DFT results

Q: What does r²SCAN+rVV10 with HSE06 band edges give for Pm-3m CsAu(100) on Pm-3m BaSnO3(100), fit 2?
A: The valence band discontinuity ΔE$_{v}$ (positive if higher in CsAu) is 2.80 eV and the conduction band discontinuity ΔE$_{c}$ (positive if higher in CsAu) is 1.29 eV.

Q: What does r²SCAN+rVV10 with HSE06 band edges give for I-43d Sc4C3(100) on I41/a CaMoO4(001)?
A: The valence band discontinuity ΔE$_{v}$ (positive if higher in Sc$_{4}$C$_{3}$) is 4.61 eV and the conduction band discontinuity ΔE$_{c}$ (positive if higher in Sc$_{4}$C$_{3}$) is 0.759 eV.

Task: estimate the r²SCAN+rVV10 with HSE06 band edges result for a BAs(110)/monoclinic BiVO$_{4}$(110) junction.
Answer: valence band discontinuity ΔE$_{v}$ (positive if higher in BAs) 2.06 eV and conduction band discontinuity ΔE$_{c}$ (positive if higher in BAs) 0.678 eV

Task: estimate the r²SCAN+rVV10 with HSE06 band edges result for a LiF(100)/tetragonal BaTiO$_{3}$(100) junction.
Answer: valence band discontinuity ΔE$_{v}$ (positive if higher in LiF) -2.59 eV and conduction band discontinuity ΔE$_{c}$ (positive if higher in LiF) 5.98 eV

Q: What does r²SCAN+rVV10 with HSE06 band edges give for a TmN(100)/MgSb$_{2}$O$_{6}$(100) junction (remark: 4f levels left out)?
A: The valence band discontinuity ΔE$_{v}$ (positive if higher in TmN) is 2.16 eV and the conduction band discontinuity ΔE$_{c}$ (positive if higher in TmN) is -0.175 eV.

Task: estimate the r²SCAN+rVV10 with HSE06 band edges result for a HfSiO$_{4}$(100)/MgF$_{2}$(110) junction.
Answer: valence band discontinuity ΔE$_{v}$ (positive if higher in HfSiO$_{4}$) 1.50 eV and conduction band discontinuity ΔE$_{c}$ (positive if higher in HfSiO$_{4}$) -0.838 eV

Task: estimate the r²SCAN+rVV10 with HSE06 band edges result for an AlInP$_{2}$(001) [zincblende (100)]/SiO$_{2}$(001) (I$\bar{4}$2d) junction, coincidence cell 2.
Answer: valence band discontinuity ΔE$_{v}$ (positive if higher in AlInP$_{2}$) 3.35 eV and conduction band discontinuity ΔE$_{c}$ (positive if higher in AlInP$_{2}$) -2.30 eV

Task: estimate the r²SCAN+rVV10 with HSE06 band edges result for P-3m1 Mg3Sb2(10-11) on Imma Zn2SnO4(001) [spinel (100)].
Answer: valence band discontinuity ΔE$_{v}$ (positive if higher in Mg$_{3}$Sb$_{2}$) 3.01 eV and conduction band discontinuity ΔE$_{c}$ (positive if higher in Mg$_{3}$Sb$_{2}$) 0.716 eV

Task: estimate the r²SCAN+rVV10 with HSE06 band edges result for a La$_{2}$Hf$_{2}$O$_{7}$(110)/LiTaO$_{3}$(11$\bar{2}$0) junction.
Answer: valence band discontinuity ΔE$_{v}$ (positive if higher in La$_{2}$Hf$_{2}$O$_{7}$) 1.57 eV and conduction band discontinuity ΔE$_{c}$ (positive if higher in La$_{2}$Hf$_{2}$O$_{7}$) 2.23 eV

Q: What does r²SCAN+rVV10 with HSE06 band edges give for a Ba$_{2}$PbO$_{4}$(112)/InSe(0001) (P6$_{3}$/mmc) junction?
A: The valence band discontinuity ΔE$_{v}$ (positive if higher in Ba$_{2}$PbO$_{4}$) is -0.693 eV and the conduction band discontinuity ΔE$_{c}$ (positive if higher in Ba$_{2}$PbO$_{4}$) is 0.595 eV.

Q: What does r²SCAN+rVV10 with HSE06 band edges give for a rhombohedral LaAlO$_{3}$(0001)/CsICl$_{2}$(01$\bar{1}$2) junction?
A: The valence band discontinuity ΔE$_{v}$ (positive if higher in LaAlO$_{3}$) is -0.289 eV and the conduction band discontinuity ΔE$_{c}$ (positive if higher in LaAlO$_{3}$) is 1.75 eV.

Q: What does r²SCAN+rVV10 with HSE06 band edges give for a MgF$_{2}$(100)/Ca$_{3}$SnO(110) junction?
A: The valence band discontinuity ΔE$_{v}$ (positive if higher in MgF$_{2}$) is -8.77 eV and the conduction band discontinuity ΔE$_{c}$ (positive if higher in MgF$_{2}$) is 0.616 eV.